* InGa4Sb5 in R3m, -1% uniaxial strain along [0001]: DFT-PBEsol a-axis length 4.395 Å, c-axis lattice parameter 53.13 Å, ρ_calc 5.620 g cm⁻³, mean nearest-neighbor separation 2.651 Å, smallest first-neighbour distance of gallium 2.630 Å, longest Ga bond length in the first coordination shell 2.669 Å